PET-MAD-S 1.6 (machine-learned potential) gives CdHgSSe [R3m] a volume of 27.5 Å³/atom.

LDA predicts that TiMoN₂ [P3m1] (remark: doubtful: it includes the strain energy of another functional's geometry) has a formation energy of -1.33 eV/atom.

r2SCAN predicts that PbSrGe₂O₆ [P4/mmm] (remark: without LO-TO splitting) has a highest zone-center phonon frequency of 693 cm-1.

PET-OMat-S+D3(BJ) (machine-learned potential) predicts that SnPt₂S₆ [P-3m1] ((0001) biaxial strain, ε = -2%) has an energy relative to the unstrained cell of 9.390 meV/atom and a mean in-plane stress, positive in tension of -4.074 GPa.